Computed values

Within HSE, a (101̄0) slab of hafnium rhodium arsenide (HfRhAs) (P6̄2m, no. 189) (22.9 Å film) is found to have a calculated Eg of 0.00 eV.
A neutral Ru vacancy in Ba3Ru2ZnO9 (P-3m1) (30-atom cell, from the pure elements) was studied in WC (remark: doubtful: it includes the strain energy of another functional's geometry), where its defect formation energy equals 6.28 eV.
Within r²SCAN, Cd(Pd) in Y-Ir-Pd compound Y₃Ir₂Pd (C2/m, no. 12) (1 in 4) is found to have a unit-cell edge length a of 4.939 angstrom, a unit-cell edge length b of 14.81 angstrom, a cell length c of 3.389 angstrom, a mean dopant–neighbour distance over the 14 closest atoms of 3.218 angstrom and a relative variation of the volume per atom of 1.451 %.
Ti2Mo3S10 (Cm) was studied in r²SCAN+D3(BJ), where its mean interlayer distance equals 5.965 angstrom.
Within HSE12s, the (010) surface of BaCu2Ga5 (Immm) (10.6 Å film) is found to have an E_vac − EF of 4.00 eV.
the W-Mo-Ir-Ag compound WMoIrAg (Pmm2, no. 25) was studied in GGA-PBEsol, where its D(E) averaged from about 0.2 eV below to about 0.2 eV above EF equals 0.763 states/eV per atom, its shear modulus (VRH average) equals 112.4 GPa, its E_Hill equals 294.3 GPa, its ν (Hill average) equals 0.309, its aggregate compressional wave velocity VP equals 5.076 km/s and its S-wave velocity of the polycrystalline material equals 2.667 km/s.
A (100) film of Co3PtPd2 (about 11 Å thick (on the ordered crystal's own axes), with Ir for the outermost Pd) was studied in optB88-vdW, where its D(E) averaged from about 0.2 eV below to about 0.2 eV above EF equals 1.285 states/eV per atom, its spin polarization ratio near the Fermi energy equals -50.95 % and its largest atomic spin magnetic moment equals 1.935 μB.
Within r²SCAN, a (101̄0) slab of magnesium copper arsenide (MgCuAs) (P6₃mc, no. 186) (7.1 Å film) is found to have an average distance from each atom to its closest neighbor of 2.459 angstrom, a slab thickness between the outermost nuclei of 5.912 angstrom and a shortest nearest-neighbor distance of 2.297 angstrom.
the Gd-Ni-In compound GdNi₄In (F4̄3m, no. 216) was studied in SevenNet-0 (machine-learned potential), where its formation energy per atom equals -0.39 eV/atom.
Within r²SCAN+rVV10, Sn₃Pb₃Se₂Te₄ (Cm, no. 8) is found to have a calculated largest gap near EF of 0.485 eV and a calculated HOMO-LUMO energy gap ΔEHL of 0.485 eV.
Within r²SCAN+D3(BJ), the Sr-Au-Sn compound Sr₃AuSn₃ (P1̄, no. 2) is found to have a D(E) averaged from about 0.4 eV below to about 0.4 eV above EF of 0.280 states/eV per atom.
Within rMS-RPBEl, Pu2SeS (P4/mmm) is found to have a volume of 23.3 Å3/atom.
Within rVV10, Ni(Si) in strontium rhodium cobalt silicide (SrRhCoSi₂) (I4̄m2, no. 119) (1 in 10) (remark: doubtful: it includes the strain energy of another functional's geometry) is found to have an energy of substitution of 1.66 eV.
Within r²SCAN+rVV10, a (112̄0) slab of Ni-Au-In-Bi compound Ni₃AuInBi (P3m1, no. 156) (8.8 Å film) is found to have an E_vac − EF of 4.50 eV.
Sn(Bi) in Sr₄PBiO (I4mm, no. 107) (1 in 5) was studied in GGA-PBEsol (remark: doubtful), where its energy of substitution equals 1.34 eV.
Within WC, hafnium platinum germanide (HfPtGe) (Pnma, no. 62) is found to have a calculated HOMO-LUMO energy gap ΔEHL of 0.000 eV.
A (100) slab of strontium palladium copper germanide (SrPdCuGe₂) (I4̄m2, no. 119) (8.6 Å film) was studied in r²SCAN+SOC, where its D(E) averaged from about 0.2 eV below to about 0.2 eV above EF equals 0.577 states/eV per atom.
Within r²SCAN, W(Sr) (5-fold site) in strontium oxide (Sr₅O₄) (I4/m, no. 87) (1 in 20) is found to have a net spin magnetisation per cell of 3.997 μB.
Within MACE-MPA-0 (machine-learned potential), a neutral La interstitial in La2RuAgC (P4/mmm) (30-atom cell, from the pure elements) is found to have a defect formation energy of 3.45 eV.
The (10-10) surface of Hf2N (P-3m1) (11.1 Å film) was studied in TM, where its E_vac − EF equals 3.62 eV.
rubidium scandium gallium fluoride (RbScGaF₇) (Amm2, no. 38) was studied in GGA-PBEsol, where its elastic Debye temperature θD equals 410.3 K.
S(Te) (site 1 of 2) in WTa₂Se₄Te₂ (P3m1, no. 156) (1 in 8) was studied in DFT-LDA (remark: doubtful: it includes the strain energy of another functional's geometry), where its energy of substitution equals -1.58 eV.
Within WC, a (0001) slab of Ti-Pd-Sn compound Ti₂Pd₂Sn (R3̄m, no. 166) (9.5 Å film) is found to have a net magnetization of 0.07 μB per atom.
Al5PAsSb3 (R3m) was studied in MACE-MPA-0 (machine-learned potential), where its bulk modulus B0 equals 62 GPa.